Computed values

- triclinic In₃Bi₃Se₃S₅ in P1: DFT (r2SCAN) mean distance from S to its 4 nearest neighbours 2.768 Å
- monoclinic MgHg₂S₃ in Cm: DFT (r2SCAN) mean distance from S to its 4 nearest neighbours 2.529 Å
- monoclinic Cu₂SnTe₂S in Cc: DFT (PBEsol) mean distance from S to its 4 nearest neighbours 2.320 Å, mean distance from Te to its 4 nearest neighbours 2.659 Å
- monoclinic ordered AgAlSe₁.₅S₀.₅ in C2: hybrid DFT (HSE06) mean distance from S to its 4 nearest neighbours 2.420 Å, mean distance from Se to its 4 nearest neighbours 2.534 Å
- monoclinic Ag₂ZnAsSe₂S₂ in C2: DFT (r2SCAN) mean distance from S to its 4 nearest neighbours 2.441 Å, mean distance from Se to its 4 nearest neighbours 2.559 Å
- orthorhombic Be₄SO₃ in Imma: hybrid DFT (HSE06) mean distance from S to its 4 nearest neighbours 1.986 Å
- monoclinic Hf₂Zr₂S₅O in Cm: DFT (r2SCAN) mean distance from S to its 4 nearest neighbours 2.566 Å, mean distance from O to its 4 nearest neighbours 2.246 Å
- monoclinic ordered Cd₀.₂₅Hg₀.₂₅Zn₀.₅Se₀.₆₂₅S₀.₃₇₅ in Pm: DFT (PBEsol) mean distance from S to its 4 nearest neighbours 2.444 Å, mean distance from Se to its 4 nearest neighbours 2.545 Å
- Mg2ZnCdSSe3 in Cm: DFT (r2SCAN) mean distance from S to its 4 nearest neighbours 2.467 Å
- monoclinic Sc₄SbS₄ in C2/m: DFT (r2SCAN) mean distance from S to its 4 nearest neighbours 2.611 Å
- orthorhombic CuGa₂PSeS in C222₁: hybrid DFT (HSE06) mean distance from S to its 4 nearest neighbours 2.316 Å